Computed values

With HSE06 + spin-orbit coupling, we obtain for p-type transport in RuVAs (F-43m, #216) an absolute Seebeck coefficient S(T = 600 K) at doping level N = 1e+18 cm⁻³ of 712 μV/K, an absolute Seebeck coefficient S(T = 600 K) at doping level N = 1e+19 cm⁻³ of 514 μV/K, an absolute Seebeck coefficient S(T = 600 K) at doping level N = 1e+20 cm⁻³ of 318 μV/K and an absolute Seebeck coefficient S(T = 600 K) at doping level N = 1e+21 cm⁻³ of 140 μV/K.